Simulation summary

DFT (r2SCAN) predicts that a neutral potassium vacancy (V_K) in KCsGe₂ [P23, No. 195] (K-rich) has a defect formation energy of 1.1 eV.

DFT (r2SCAN) predicts that Y₂LiAsO₆ [P2₁/c, No. 14] has a net moment of 0.0 μB/atom.

hybrid DFT (HSE06) gives AlF₃ [Fd-3m, No. 227] a calculated band gap of 10.4 eV. Measurements on AlF3 (R-3c) find a band gap of 11.0 eV (approximate value).

DFT-PBEsol predicts that InPd₂Ti₂ [P4/mbm, No. 127] has a shear modulus of 41 GPa and a Young's modulus of 113 GPa.

r²SCAN+rVV10 gives KBa8Cu8P8 [R3m] a volume of 25 Å³/atom.

DFT (r2SCAN) gives the (0 2 1) Zn₂CdF₆ surface [Pbcn, No. 60] a surface energy of 0.7 J/m2.

DFT (r2SCAN) gives VIr2N [R3m] a net moment of 0.0 μB/atom.

DFT (r2SCAN) predicts that VHfO₄ [Cmmm, No. 65] has a shear modulus of 117 GPa and a Young's modulus of 303 GPa.

r²SCANh gives In₂Mg₁₃PbAg₄Te₂₀ [I-4, No. 82] a calculated band gap with spin-orbit coupling of 0.85 eV, a density of 4.59 g/cm³ and an energy above competing phases of 31 meV/atom.

hybrid DFT (HSE06) predicts that InCsF₃ [Fm-3m, No. 225] has a calculated least direct gap of 4.25 eV and a calculated band gap with spin-orbit coupling of 3.86 eV.

DFT (r2SCAN) gives the (20-21) Tc₂RhO₆ surface [P-31m, No. 162] a surface energy of 1.4 J/m2.

r²SCAN+U+rVV10 gives V₂O₅ [Cm, No. 8] an energy of formation of -2.2 eV/atom. When V2O5 (Pmmn) is measured, the formation enthalpy is -370.6 kcal/mol (298.15 K).

DFT (r2SCAN) gives AlSc₃O₆ [R3, No. 146] a volume of 11 Å³/atom.

r²SCAN+rVV10 gives beta-Mg₃As₂ (no spin) a density of 3.52 g/cm³ and a cohesive energy of 3.07 eV/atom. In experiments on Mg3As2 (phase not stated), the density is 3.148 g/cm³ (298 K).

G0W0@r²SCAN predicts that Ba6Ga2TeO12 [Fmmm] has a calculated band gap by G0W0 of 4.48 eV.

a hydrogen-like model (on r²SCAN+rVV10's band mass) gives substitutional lanthanum on the zinc site (La_Zn) in TaInZn₂N₄ [I-42m, No. 121] (remark: a hydrogen-like estimate) a La's donor level below the conduction-band bottom, by HSE06 of 0.06 eV and a defect's deepest level by HSE06, from the nearer band edge of 0.06 eV.

DFT (r2SCAN) gives a neutral sulfur vacancy (V_S) in Y₈P₃S₄ [C2/m, No. 12] a change of the net moment by a vacancy of 0.00 μB.

r²SCAN+rVV10 predicts that Be₃Ti [R-3m, No. 166] has a bulk modulus of 130 GPa.

DFT (r2SCAN) gives VLiB₃ [R-3m, No. 166] a volume of 9 Å³/atom.

r²SCAN+U predicts that TiFe₂Sr₃O₈ [P4/mmm, No. 123] has a density of 5.16 g/cm³ and an energy above competing phases of 25 meV/atom.

r²SCAN+rVV10 gives Cu₃La [R-3m, No. 166] a volume of 17 Å³/atom.

DFT (r2SCAN) gives WMn2Pt5 [Cmmm] a density of 17.63 g/cm³, an energy above competing phases of 117 meV/atom, a cohesive energy of 5.78 eV/atom and a states at Fermi level of 0.46 per eV per atom.

DFT (r2SCAN) predicts that IrY₂Si [Amm2, No. 38] has a volume of 22 Å³/atom.

DFT (r2SCAN) gives the (1 1 0) FeCoN surface [P4mm, No. 99] a surface energy of 1.1 J/m2.